First-principles data

formula & space group & case & functional & result \\
\hline
trigonal B$_5$AlP$_5$As & P3m1, #156 & +3% strain applied along the [11$\bar{2}$0] axis & vdW-DF-cx & density of states within about 0.4 eV of the Fermi level 0.058 states/eV per atom \\
hexagonal Pd$_6$SiC$_2$ & P$\bar{6}$, #174 & at the lattice parameters of Ti$_6$SiC$_2$ & r2SCAN & density of states within about 0.2 eV of the Fermi level 0.258 states/eV per atom \\